Simulation summary

tetragonal strontium zirconium trioxide, at 6 GPa by DFT-r2SCAN => electron band mass 0.69 mₑ
tetragonal Fe-Ta-Ga compound FeTa2Ga2 [P4/mbm] by MS-PBEl => E_form -0.14 eV/atom
orthorhombic V-Ni compound V4Ni [Fmmm], at 12 GPa by HISS => mean density of states in a window of roughly ±0.2 eV centred on E_F 0.771 states/eV per atom
rhombohedral Hf2Si5C4Ge3 [R3m], at 1 GPa by DFT-PBEsol => mean density of states in a window of roughly ±0.4 eV centred on E_F 0.317 states/eV per atom
tetragonal barium hafnium oxide Ba5Hf4O13 [I4/mmm] by DFT-r2SCAN => atomic volume 15.1 Å³/atom
Pt3HgIn2 [P4/mmm] by DFT-r2SCAN => atomic volume 17.8 Å³/atom
ZrCr6Ge6 [P6/mmm] by vdW-DF-cx => mean density of states in a window of roughly ±0.4 eV centred on E_F 0.853 states/eV per atom
monoclinic hafnium tin platinum sulfide HfSnPt2S8 [P2/m], -2% biaxial strain parallel to (001) by DFT-HSE06 => computed band gap 0.73 eV